Calculated properties

r²SCAN+rVV10 run on Sb1 Te4 Ti1 (C2/m, monoclinic) (remark: the magnetic order is undecided) finished: magnetic moment = 0.01 μB/atom
r²SCAN+rVV10 run on As8 Cd1 Ga6 Ge1 (Imm2, orthorhombic) finished: density = 5.37 g/cm³, energy above competing phases = 39 meV/atom, cohesive energy = 3.32 eV/atom, states at Fermi level = 0.02 per eV per atom
r²SCAN run on strontium germanide SrGe₄ (R-3m, rhombohedral) finished: shear modulus = 42 GPa, Young's modulus = 100 GPa
r²SCAN run on intermetallic VNi₆Al (P4/mmm, tetragonal) finished: volume = 10.9 Å³/atom